First-principles data

| Formula | Case | Functional | Remark | Surface preparation energy (distortion to the adsorption geometry) [eV] | Adsorbate strain energy (distortion/interaction analysis) [eV] | Adsorbate-surface interaction energy E_int at the adsorbed geometry [eV] | non-local dispersion part of the adsorption energy [eV] |
|---|---|---|---|---|---|---|---|
| AlEt3 adsorbed on amorphous HfO2 with 6.7 OH per nm² | molecular adsorption, coverage 0.84 nm⁻² | r2SCAN+rVV10 | one small patch, and a learned potential made the glass | 0.38 | 0.49 | -2.87 | -0.57 |